First-principles data

r2SCAN+rVV10 run on amorphous Si₅₈C₁₉H₁₆O₇ (ρ = 2.292 g/cm³) (remark: a learned potential made the glass; this method failed its lab check; its conductivities tend to be low) finished: Allen-Feldman thermal conductivity at 100 K = 0.339 W m⁻¹ K⁻¹, Allen-Feldman thermal conductivity at 150 K = 0.478 W m⁻¹ K⁻¹, Allen-Feldman thermal conductivity at 200 K = 0.567 W m⁻¹ K⁻¹, Allen-Feldman thermal conductivity at 250 K = 0.625 W m⁻¹ K⁻¹, Allen-Feldman thermal conductivity at 400 K = 0.712 W m⁻¹ K⁻¹, Allen-Feldman thermal conductivity at 500 K = 0.738 W m⁻¹ K⁻¹
r2SCAN+rVV10 run on amorphous Sb₃₅Se₃₀As₂₀Sn₁₅ (remark: a learned potential made the glass; this method failed its lab check; its conductivities tend to be low) finished: Allen-Feldman thermal conductivity at 600 K = 0.177 W m⁻¹ K⁻¹
r2SCAN+rVV10 run on amorphous Sb19As15Se66 (remark: a learned potential made the glass; this method failed its lab check; its conductivities tend to be low) finished: Allen-Feldman thermal conductivity at 600 K = 0.158 W m⁻¹ K⁻¹
r2SCAN+rVV10 run on amorphous Sb52Te48 (remark: a learned potential made the glass; this method failed its lab check; its conductivities tend to be low) finished: Allen-Feldman thermal conductivity at 100 K = 0.158 W m⁻¹ K⁻¹, Allen-Feldman thermal conductivity at 150 K = 0.165 W m⁻¹ K⁻¹, Allen-Feldman thermal conductivity at 200 K = 0.168 W m⁻¹ K⁻¹, Allen-Feldman thermal conductivity at 250 K = 0.169 W m⁻¹ K⁻¹, Allen-Feldman thermal conductivity at 400 K = 0.170 W m⁻¹ K⁻¹, Allen-Feldman thermal conductivity at 500 K = 0.170 W m⁻¹ K⁻¹
r2SCAN+rVV10 run on amorphous Si₀.₄₃N₀.₃₁H₀.₂₆ (ρ = 2.495 g/cm³) (remark: a learned potential made the glass; this method failed its lab check; its conductivities tend to be low) finished: Allen-Feldman thermal conductivity at 600 K = 1.06 W m⁻¹ K⁻¹
r2SCAN+rVV10 run on amorphous Si24Ge22S48Te6 (remark: a learned potential made the glass; this method failed its lab check; its conductivities tend to be low) finished: Allen-Feldman thermal conductivity at 600 K = 0.216 W m⁻¹ K⁻¹
r2SCAN+rVV10 run on amorphous Ge₁₄.₂₉Sb₂₈.₅₇Te₅₇.₁₄ (remark: a learned potential made the glass; this method failed its lab check; its conductivities tend to be low) finished: Allen-Feldman thermal conductivity at 600 K = 0.168 W m⁻¹ K⁻¹
r2SCAN+rVV10 run on amorphous Al₂O₃-Y₂O₃-ZrO₂ (molar ratio 67.9:10.7:21.4) (remark: a learned potential made the glass; this method failed its lab check; its conductivities tend to be low) finished: Allen-Feldman thermal conductivity at 600 K = 1.45 W m⁻¹ K⁻¹